Computed values

clean aluminum (111) surface, ordered monolayer of the sulfonic acid C4H10O3S (R-SO3H → RSO3* + ½ H2, R = butyl) | rev-vdW-DF2 (remark: this kind of calculation missed its lab check) | packing density with the lowest energy per molecule (out of 3.63, 4.15 and 4.84) 4.15 molecules/nm²
CH3C(CH2)CH3(ads) on Si-terminated t-WSi2(112) (N precoverage = 7.2 nm⁻²), 1.24 nm² cell | optB88-vdW//rev-vdW-DF2 (remark: the same calculation in rev-vdW-DF2 missed its lab check on clean surfaces; the surface itself rearranges) | adsorption energy (negative if bound) -1.33 eV | change in adsorption energy from the clean surface (positive if weaker) -0.07 eV
amorphous In-Ga-Zn-O (In:Ga:Zn = 2:1:1), Ga atom (bonded to 4 O; 3.04 Å from the defect) at an O vacancy with one H 2.3 Å away (charge -1; as H on metal; the missing O was bonded to 1 In and 2 Ga; the metals nearest to the vacant site are Ga at 1.7 Å, In at 1.7 Å, Ga at 2.2 Å, Zn at 3.2 Å and In at 3.2 Å) | DFT (r2SCAN) (remark: such values missed their lab check; a learned potential made the glass; it may ionize in a larger cell; metals trap two of the electrons, and in HSE06 such forms are almost never as stable as charge +1) | quadrupole coupling C_Q of ⁷¹Ga 21.9 MHz | field-gradient asymmetry η 0.62
the reaction Al(CH3CH(CH2)CH3)I* → Al(CH3CH(CH2)CH3)* + I* on Al-terminated D023-ZrAl3(110) | rev-vdW-DF2 (remark: this method missed its lab check) | activation barrier from the adsorbed reactant 0.02 eV